| crystal | case | method | remark | isotropic ⁷⁵As hyperfine coupling a [MHz] | axial ⁷⁵As hyperfine coupling b (A∥ = a + 2b) [MHz] |
|---|---|---|---|---|---|
| zinc-blende gallium arsenide | Ga on the As site next to an As vacancy, charge 0, spin 1/2, about C1 symmetry, nucleus: As with 4 Ga at 2.45 to 2.50 Å, 4.12 Å from the atom with the most spin | PBEsol on HSE06 geometries | the isotropic part lacks core polarization; in a test radical the isotropic part was over 25% off the all-electron value | 51.0 | 21.4 |